Calculated properties

[r2SCAN meta-GGA] barium platinum titanium oxide (Ba6PtTi5O18) (P3m1), at 600 K: phonon frequency below which 50% of the heat is carried for a grain size of 100 nm = 60 cm^-1, phonon frequency below which 90% of the heat is carried for a grain size of 100 nm = 219 cm^-1
[r2SCAN+U] PbFeO(BO3) (Pnma), at 600 K: phonon frequency below which 50% of the heat is carried for a grain size of 100 nm = 46 cm^-1, phonon frequency below which 90% of the heat is carried for a grain size of 100 nm = 273 cm^-1
[r2SCAN meta-GGA] AlCr4S8 (F-43m), at 300 K: phonon frequency below which 50% of the heat is carried for a grain size of 100 nm = 74 cm^-1, phonon frequency below which 90% of the heat is carried for a grain size of 100 nm = 187 cm^-1
[r2SCAN meta-GGA] Mg2Sc3CrS8 (R-3m), at 600 K: phonon frequency below which 50% of the heat is carried for a grain size of 100 nm = 71 cm^-1, phonon frequency below which 90% of the heat is carried for a grain size of 100 nm = 195 cm^-1
[r2SCAN meta-GGA] NaSr4B3N6 (Im-3m), at 300 K: phonon frequency below which 50% of the heat is carried for a grain size of 100 nm = 77 cm^-1, phonon frequency below which 90% of the heat is carried for a grain size of 100 nm = 171 cm^-1
[r2SCAN+rVV10] yttrium manganese indium selenide (YMnInSe3) (P21/m), at 300 K: phonon frequency below which 50% of the heat is carried for a grain size of 100 nm = 43 cm^-1, phonon frequency below which 90% of the heat is carried for a grain size of 100 nm = 161 cm^-1
[r2SCAN+U] zinc cobalt oxide (ZnCoO3) (C2/c), at 600 K: phonon frequency below which 50% of the heat is carried for a grain size of 100 nm = 68 cm^-1, phonon frequency below which 90% of the heat is carried for a grain size of 100 nm = 208 cm^-1
[r2SCAN meta-GGA] Sr2CaAl2P4 (C2/m), at 600 K: phonon frequency below which 50% of the heat is carried for a grain size of 100 nm = 77 cm^-1, phonon frequency below which 90% of the heat is carried for a grain size of 100 nm = 228 cm^-1
[r2SCAN meta-GGA] platinum tin selenide (PtSnSe) (Pca21), at 600 K: phonon frequency below which 50% of the heat is carried for a grain size of 100 nm = 56 cm^-1, phonon frequency below which 90% of the heat is carried for a grain size of 100 nm = 101 cm^-1
[r2SCAN meta-GGA] SrSi7N10 (Pc), at 600 K: phonon frequency below which 50% of the heat is carried for a grain size of 100 nm = 306 cm^-1, phonon frequency below which 90% of the heat is carried for a grain size of 100 nm = 611 cm^-1
[r2SCAN+rVV10] VSb3Se8 (R-3m), at 600 K: phonon frequency below which 50% of the heat is carried for a grain size of 100 nm = 45 cm^-1, phonon frequency below which 90% of the heat is carried for a grain size of 100 nm = 95 cm^-1
[r2SCAN+rVV10] magnesium cadmium sulfide (MgCd4S5) (R3m), at 300 K: phonon frequency below which 50% of the heat is carried for a grain size of 100 nm = 53 cm^-1, phonon frequency below which 90% of the heat is carried for a grain size of 100 nm = 141 cm^-1
[r2SCAN+U] FeGeMoO6 (P42nm), at 300 K: phonon frequency below which 50% of the heat is carried for a grain size of 100 nm = 119 cm^-1, phonon frequency below which 90% of the heat is carried for a grain size of 100 nm = 268 cm^-1
[r2SCAN meta-GGA] olivine-type NaTbGeO4, at 600 K: phonon frequency below which 50% of the heat is carried for a grain size of 100 nm = 63 cm^-1, phonon frequency below which 90% of the heat is carried for a grain size of 100 nm = 217 cm^-1
[r2SCAN+U] cobalt chromium fluoride (CoCrF6) (P-1), at 300 K: phonon frequency below which 50% of the heat is carried for a grain size of 100 nm = 100 cm^-1, phonon frequency below which 90% of the heat is carried for a grain size of 100 nm = 299 cm^-1
[r2SCAN+rVV10] cesium indium arsenide (Cs6InAs3) (P21/m), at 300 K: phonon frequency below which 50% of the heat is carried for a grain size of 100 nm = 21 cm^-1, phonon frequency below which 90% of the heat is carried for a grain size of 100 nm = 86 cm^-1
[r2SCAN+U] barium cobalt ruthenium oxide (Ba3CoRu2O9) (Cmcm), at 300 K: phonon frequency below which 50% of the heat is carried for a grain size of 100 nm = 66 cm^-1, phonon frequency below which 90% of the heat is carried for a grain size of 100 nm = 251 cm^-1
[r2SCAN meta-GGA] Sr5Si2N6 (C2/c), at 300 K: phonon frequency below which 50% of the heat is carried for a grain size of 100 nm = 85 cm^-1, phonon frequency below which 90% of the heat is carried for a grain size of 100 nm = 380 cm^-1
[r2SCAN meta-GGA] spinel Y2MgS4, at 300 K: phonon frequency below which 50% of the heat is carried for a grain size of 100 nm = 67 cm^-1, phonon frequency below which 90% of the heat is carried for a grain size of 100 nm = 187 cm^-1
[r2SCAN meta-GGA] scandium tin niobium oxide (ScSnNbO6) (P42nm), at 600 K: phonon frequency below which 50% of the heat is carried for a grain size of 100 nm = 99 cm^-1, phonon frequency below which 90% of the heat is carried for a grain size of 100 nm = 253 cm^-1
[r2SCAN meta-GGA] Ba3Al(BO3)3 (R-3), at 300 K: phonon frequency below which 50% of the heat is carried for a grain size of 100 nm = 54 cm^-1, phonon frequency below which 90% of the heat is carried for a grain size of 100 nm = 196 cm^-1
[r2SCAN+rVV10] anti-PbCl2-type Cs2Se, at 300 K: phonon frequency below which 50% of the heat is carried for a grain size of 100 nm = 25 cm^-1, phonon frequency below which 90% of the heat is carried for a grain size of 100 nm = 72 cm^-1
[r2SCAN meta-GGA] CsH3P2O6 (P-1), at 300 K: phonon frequency below which 50% of the heat is carried for a grain size of 100 nm = 39 cm^-1, phonon frequency below which 90% of the heat is carried for a grain size of 100 nm = 408 cm^-1
[r2SCAN+rVV10] barium strontium calcium telluride (BaSrCa2Te4) (P2/m), at 600 K: phonon frequency below which 50% of the heat is carried for a grain size of 100 nm = 51 cm^-1, phonon frequency below which 90% of the heat is carried for a grain size of 100 nm = 93 cm^-1